PbSe (lead selenide), 2D form by HSE06@PBE -> IP 4.60 eV
Bi4Sb2Te9, 2D form, biaxial strain ε∥ = -1% by PBE+D3 (remark: doubtful) -> IP 5.07 eV
TiSnS2Se2, sheet, on the lattice of HfSnS2Se2 by r2SCAN -> IP 6.38 eV
BiSbSeTe2, 2D form, in-plane uniaxial ε = +1.6%, ⊥ shortest lattice translation by RPBE+D3 (remark: doubtful) -> IP 5.19 eV